DFT results

When W4S3Se5 [P3m1] (+3% biaxial strain in the (0001) plane) is calculated with PBE+D3(BJ), the strain perpendicular to the (0001) plane is -1.042 %.

When AlBNP [P-6m2] (uniaxial strain ∥ [11-20]: +1%) is calculated with CHGNet 0.3.0+D3(BJ) (machine-learned potential), the volume is 15.2 Å^3/atom.

When double perovskite BiBr6Cs2Na is calculated with SCAN, the volume is 37.2 Å^3/atom.

When As2BGa2Sb [P3m1] is calculated with r2SCAN, the formation enthalpy is -0.16 eV per atom.

When Bi2Pd [I4/mmm] is calculated with PBE (remark: doubtful: it includes the strain energy of another functional's geometry), the formation enthalpy is -0.19 eV per atom.

We ran PBE on NiRhCl6 [C2] and found that its mean density of states in a window of roughly ±0.2 eV centred on EF is 0.642 states/eV per atom, its degree of spin polarisation around EF is 86.87 % and its highest spin magnetic moment among all atomic sites is 0.986 μB.

When NaMnAsO4 [Pnma] (+1.2% shear strain between [010] and [100]) is calculated with PBE (remark: not the ground state), the nearest-neighbor distance averaged over all atoms is 1.866 Å, the d_min(As–first shell) is 1.703 Å and the distance from As to its farthest first-shell neighbor is 1.734 Å.

We ran PBE+D3 on a sheet of MgPbO2 (-1.5% biaxial strain in its plane) (remark: doubtful) and found that its electron affinity χ is 1.10 eV.

When AlCu2InO4 [P2/m] (biaxially strained by -2.4% in the (001) plane) is calculated with HSE06, the theoretical Eg is 2.44 eV.

We ran revPBE on low cristobalite (silica) (remark: doubtful: it includes the strain energy of another functional's geometry) and found that its formation enthalpy is -2.66 eV per atom. As measured, SiO2 (P41212) has a formation enthalpy of -909 kJ/mol (α-cristobalite, 298 K).

We ran LDA on LaYO3 [P-3m1] (+1.6% biaxial strain in the (0001) plane) and found that its unit-cell edge length a is 3.812 Å, its cell parameter along the c axis is 11.43 Å, its density is 6.370 g/cm^3, its nearest-neighbor distance averaged over all atoms is 2.316 Å, its d_min(La–first shell) is 2.305 Å and its distance from La to its farthest first-shell neighbor is 2.642 Å.

We ran PBEsol on AlB2GaN4 [Cm] (ε_biax = +2.4% in the (001) plane, all other strains zero) and found that its directionally averaged hole effective mass (harmonic mean) is 0.657 m_e, its strain-induced change in total energy is 16.55 meV atom⁻¹ and its average in-plane stress (tensile positive) is 12.99 GPa.